{"formula": "MgCr2Se4", "sg": "C2/m, No. 12", "case": "wavelength: 193", "xc": "HSE06 with independent particles", "absorption coefficient at 193 nm on HSE06's bands [per μm]": 99.22, "electronic permittivity by independent particles on HSE06's bands": 8.40}
{"formula": "Na2Sr2Ag15", "sg": "R-3m", "case": "(02-21) surface", "xc": "DFT (r2SCAN)", "surface energy [J/m²]": 0.78}
{"formula": "Ba(O2)2 (barium superoxide)", "sg": "C2/c, No. 15", "xc": "DFT (r2SCAN)", "volume [Å³ per atom]": 14.4}
{"formula": "Ag2MgGeS4", "sg": "P-42m, No. 111", "xc": "derived from AMSET without the carriers' screening of phonons (r²SCAN's bands fitted to HSE06's, with spin-orbit coupling), and from the phonons' Boltzmann equation (r²SCAN)", "peak figure of merit with electrons at 600 K for the lattice scaled from 300 K": 0.383}
{"formula": "G-phase Sc6Ni16Ge7", "xc": "DFT (r2SCAN)", "energy of formation [eV per atom]": -0.60}
{"formula": "CaSi7N10", "sg": "Pc", "case": "(001) surface", "xc": "r²SCAN+rVV10", "remark": "may be polar", "surface energy [J/m²]": 2.57}
{"formula": "Zr2(AsO4)2(SO4)", "sg": "Pc", "xc": "r²SCAN+rVV10", "shear modulus [GPa]": 29, "Young's modulus [GPa]": 67}
{"formula": "CuGaGeTe4", "sg": "I-4, No. 82", "xc": "r²SCAN+rVV10", "net moment [μB per atom]": 0.00}